Calculated properties

Task: estimate the DD-RSH-CAM with spin-orbit coupling result for Lu2Sn2O7 (space group Fd-3m).
Answer: theoretical lowest direct band-to-band transition energy minus band gap in DD-RSH-CAM 0.00 eV

Task: estimate the r²SCAN result for In12V3SbO28 (space group P1) (no spin).
Answer: crystallographic density D_x 6.61 g/cm³ and atomisation energy per atom 4.78 eV per atom

Q: What does r²SCAN give for an O interstitial defect in ordered FeGe0.5Si0.5 (space group P4/mmm, no. 123)?
A: The O–host binding energy for a single guest atom is -0.33 eV, the partial atomic volume of a single added O atom is 16.5 Å^3 and the change in total magnetic moment of the cell on adding one O atom is 4.79 Bohr magnetons.

Task: estimate the r²SCAN result for a S interstitial defect in niobium hemicarbide (space group P-3m1, no. 164).
Answer: change in total magnetic moment of the cell on adding one S atom 0.00 Bohr magnetons

Task: estimate the r²SCAN result for intermetallic LaPd5 (space group P6/mmm, no. 191).
Answer: crystallographic density D_x 10.07 g/cm³, decomposition energy (negative if stable) -36 meV/atom, atomisation energy per atom 4.67 eV per atom and N(E_F) 0.99 per eV per atom

Q: What does r2SCAN, against HSE06's band edges give for interstitial Mn in hexagonal La2O3 (space group P-3m1)?
A: The donor level below the CBM is 0.91 eV, the acceptor ionisation energy (E_A − E_V) is 4.66 eV and the energy separation between the deepest defect level and the nearest band edge is 2.20 eV.

Task: estimate the r²SCAN result for a (001)-oriented surface of niobium phosphide Nb3P (space group P42/n, no. 86).
Answer: WF 4.11 eV

Task: estimate the PBEsol result for a (112)-oriented surface of ordered TiGe1.5Si0.5 (space group Pmma, no. 51).
Answer: surface energy σ 1.46 J m-2